DFT results

r2SCAN gives an Al dangling bond (backed by three N) with Si in place of the Al near the interface of Si3N4 on the polar faces of Al0.25Ga0.75N (0.7 Å into the Al0.25Ga0.75N from interface 1, the metal face, (0001), of Al0.25Ga0.75N against Si3N4) (remark: one site in one model; the defect moves or rebonds away from this site; not checked against measurements) a passivation reaction energy (negative if exothermic) exchanging atoms with Si and fcc Al (Fermi level at mid-gap of Al0.25Ga0.75N) of 1.43 eV.